hexagonal Ta<sub>2</sub>Re<sub>2</sub>Co<sub>3</sub> [#191] was studied in r²SCAN, where its magnetic moment per atom equals 0.00 μ_B/atom.
β-B2O3 [Cmc21] was studied in HSE, where its magnetic moment per atom equals 0.00 μ_B/atom.
orthorhombic K<sub>2</sub>BiNbO<sub>6</sub> [#46] was studied in r²SCAN, where its magnetic moment per atom equals 0.00 μ_B/atom.
Within r²SCAN, RbLaEuF6 [P-62c] (remark: the magnetic order is undecided) is found to have a magnetic moment per atom of 0.78 μ_B/atom.